AuAg8 (I4/mmm), +1.5% biaxial strain in the (001) plane
functional: r2SCAN
strain along the (001) plane normal: -2.152 %